Simulation summary

We ran DFT (r2SCAN) on an O atom (bonded to 1 Ga and 2 Zn; 1.67 Å from the defect) at interstitial H (charge -1; as a hydroxyl; nearest metals Zn at 2.4 Å, Ga at 2.5 Å, Ga at 2.7 Å, Zn at 2.9 Å and Zn at 2.9 Å) in InGaZnO4 (amorphous) (remark: not checked against measurements; a learned potential made the glass; it may ionize in a larger cell; metals trap two of the electrons, and in HSE06 such forms are almost never as stable as charge +1; without the cell's charged background, about 0.2 eV higher per unit of positive charge; with the core hole its sign may differ) and found that its initial-state contribution to the O 1s binding energy shift from the average over O atoms in the defect-free film is 0.37 eV and its defect-induced initial-state shift in the O 1s binding energy of the same atom is 0.42 eV.